Calculated properties

When Al diffusion along the Σ17 (410)[001] symmetric tilt grain boundary in fcc Cu is calculated with PBEsol (remark: the same calculation in r2SCAN missed its lab check), the Al_Cu–V_Cu pair migration barrier along [001] is 0.74 eV and the migration energy of the Al interstitial or interstitialcy along [001] is 0.48 eV.